- Ca2PdInN in P4/mmm: DFT-LDA volume 18.6 Å³ per atom
- NiCoZr2 in P2_1/m, No. 11, -0.5% isotropic strain within the (001) plane: r2SCAN meta-GGA cell length a 5.200 Å, b-axis lattice constant 4.013 Å, c-axis length 6.517 Å, volumetric mass density 7.689 g/cc, average nearest-neighbor distance 2.620 Å, shortest Co–neighbor distance in the first coordination shell 2.609 Å
- NaAgAl2S4 in I-4, +2% biaxial strain in the (001) plane, other dimensions held: GGA-PBEsol lowest Γ-point phonon frequency excluding acoustic modes (imaginary reported as negative) 59.07 cm^-1
- La6As2PSb3 in C2/m: HSE12 calculated energy gap 0.00 eV